Simulation summary

Compound, Symmetry, Case, Method, Remark, Result
CsNa2AgO2, I4/mmm, -, PBEsol, -, calculated minimum vertical band gap 2.282 eV
SbAlCl6, C2/m, under biaxial strain of +0.5% in the (010) plane, CHGNet 0.3.0+D3(BJ) (machine-learned potential), -, elastic strain energy 0.069 meV per atom; ⟨σ∥⟩ (tension positive) 0.079 GPa
Pd7Ge4, Imm2, -, r2SCAN, -, volume per atom 15.4 Å^3/atom
La3Cr2N6, I4/mmm, "AFM, alternating (100) planes", MS-PBEl, doubtful: it includes the strain energy of another functional's geometry, E − E(FM start) -2.08 meV per Cr atom